1. trigonal IrRu₄ (No. 164), -1.5% uniaxial strain along [0001], other dimensions held: DFT-PBE mean NN distance 2.633 Å, min. Ir–1NN distance 2.660 Å, longest Ir–X distance (X = first-shell neighbor) 2.729 Å
2. monoclinic ordered Ge₁.₅Si₁.₅N₄ (No. 5), +3% shear strain between [010] and [001]: DFT (LDA) mean NN distance 1.749 Å, min. N–1NN distance 1.714 Å, longest N–X distance (X = first-shell neighbor) 1.856 Å
3. BiGeSbTe₄, 2D form, +3% uniaxial strain along a shortest lattice vector, other dimensions held: DFT-PBEsol mean NN distance 2.959 Å, separation of the outermost nuclei along the surface normal 10.90 Å, min. Te–1NN distance 2.796 Å, longest Te–X distance (X = first-shell neighbor) 3.230 Å
4. monoclinic Pd₂S₂SeTe (No. 7), +3.6% uniaxial strain along [001], other dimensions held: DFT-r2SCAN mean NN distance 2.338 Å, min. S–1NN distance 2.266 Å, longest S–X distance (X = first-shell neighbor) 2.430 Å
5. trigonal AlN₂Zr (No. 164), on the lattice of AlMoN2: DFT-PBEsol mean NN distance 2.043 Å, mean distance between the zirconium site and the 6 closest atoms 2.221 Å
6. Ga3NO3 (P63/m), +2.4% biaxial strain in the (10-10) plane, other dimensions held: DFT-PBEsol mean NN distance 1.877 Å, min. Ga–1NN distance 1.848 Å, longest Ga–X distance (X = first-shell neighbor) 1.925 Å
7. rhombohedral GeMgO₆Ti₂ (No. 146), +3% biaxial strain in the (11-20) plane, other dimensions held: DFT-PBEsol mean NN distance 1.927 Å, min. O–1NN distance 1.859 Å, longest O–X distance (X = first-shell neighbor) 2.520 Å
8. Fe6SnGe2Si3 (P3m1), +3.6% uniaxial strain along [0001], other dimensions held: DFT-PBEsol mean NN distance 2.424 Å, min. Fe–1NN distance 2.396 Å, longest Fe–X distance (X = first-shell neighbor) 2.510 Å